Si(001)-(2×1) surface terminated with hydrogen except at the reaction site, band of the symmetric B-H stretch of BH2 bonded to two Si (one mode per cell) at the reacting site after the step BH3(g) → BH2* + H* (at neighbouring atoms of two dimers in one row (bare Si and bare Si)), in-plane cell area of 2.4 nm²
functional: rev-vdW-DF2
remark: the product may have lower forms
harmonic wavenumber: 2482 cm-1

α-cristobalite SiO2(101) with 4.9 single silanols per nm², band of the bend of OH bonded to Hf and Si (one mode per cell) at the reacting site before the step O-Hf(NEtMe)(OH)2* + H2O → O-Hf(OH)3* + HNEtMe (earlier: Hf(NEtMe)4 binds at O-H and loses NEtMe as HNEtMe, then H2O replaces the grafted group's NEtMe with OH, releasing HNEtMe (twice)), 1.6 nm² cell
functional: r2SCAN+rVV10
remark: such values missed their lab check in r2SCAN+rVV10
harmonic wavenumber: 983 cm-1
harmonic wavenumber with D in place of H: 773 cm-1

pristine Mo(110) slab, band of the rock of CH3 bonded to O (2 modes per cell) at the reacting site before the step OMe* + H* → MeOH (earlier: MeOH dissociates at a bond to H), in-plane cell area of 1.1 nm²
functional: rev-vdW-DF2
remark: such values missed their lab check in r2SCAN+rVV10
harmonic wavenumber (intensity-weighted mean): 1126 cm-1

hydroxylated monoclinic HfO2(-111), with 2.3 terminal OH and 2.3 bridging OH per nm², band of the bend of OH bonded to two Hf (the higher in wavenumber of 2 such; 2 modes per cell) at the reacting site before the step O-H* + Si(nPr)Cl3 → O-Si(nPr)Cl2* + HCl, 1.3 nm² cell
functional: r2SCAN+rVV10
remark: such values missed their lab check in r2SCAN+rVV10
harmonic wavenumber (intensity-weighted mean): 1084 cm-1
harmonic wavenumber with D in place of H: 786 cm-1

pristine Ru(0001) slab, band of the rock of CH3 bonded to Ru and Si (mixed with the rock of CH3 bonded to Si; the highest in wavenumber of 3 such; one mode per cell) at the reacting site after the step SiHMe3 → SiMe3* + H*, in-plane cell area of 1.0 nm²
functional: rev-vdW-DF2
remark: such values missed their lab check in r2SCAN+rVV10; the product may have lower forms
harmonic wavenumber: 803 cm-1

wurtzite GaN [P63mc, no. 186], Na(Ga), charge -2, C3v symmetry, local vibrational mode: the 2nd highest of 7, mostly of atoms other than the defect's Na
functional: RPBE at r2SCAN's lattice
remark: may lie within the host's longitudinal optical band
harmonic wavenumber: 755 cm-1

hydroxylated α-Al2O3(0001), with 15.3 bridging OH per nm², band of the rock of CH3 bonded to Al (the higher in wavenumber of 2 such; 2 modes per cell) at the reacting site after the step O-SiMe3* + AlMe3 → O-AlMe2* + SiMe4 (earlier: SiMe3(NMe2) binds at O-H and loses NMe2 as HNMe2), 1.4 nm² cell
functional: PBEsol
remark: such values missed their lab check in r2SCAN+rVV10; the product may have lower forms
harmonic wavenumber (intensity-weighted mean): 714 cm-1

β-phase Si3N4 (0001) surface with areal densities of 6.0 NH2/nm² and 6.0 NH/nm², band of the torsion of NH2 bonded to Hf (mixed with the wag of NH2 bonded to Hf; rock of NH2 bonded to Hf; one mode per cell) at the reacting site after the step N-Hf(NH2)(NEtMe)2* + NH3 → N-Hf(NH2)2(NEtMe)* + HNEtMe (earlier: Hf(NEtMe)4 binds at N-H and loses NEtMe as HNEtMe, then NH3 replaces the grafted group's NEtMe with NH2, releasing HNEtMe), in-plane cell area of 1.5 nm²
functional: PBEsol
remark: such values missed their lab check in r2SCAN+rVV10; the product may have lower forms; less sure, as it couples to atoms that were held
harmonic wavenumber: 440 cm-1